body-centered cubic lanthanum(100) by r²SCAN → γ_surf 0.65 J m-2